DFT results

Task: estimate the transition-state theory on r²SCAN+rVV10 result for trimethylamine adsorbed on methylated amorphous SiO2 with 2.8 × 10¹⁴ Si-CH3/cm² and 1.4 × 10¹⁴ OH/cm² (SiOCH model) (lateral cell area 1.45 nm², under 10 Pa of gas) (remark: not checked against measurements; one patch of a glass that a learned potential made; the slab may have a lower form).
Answer: log10 θeq of the intact molecule at 250 °C, neglecting reactions -5.0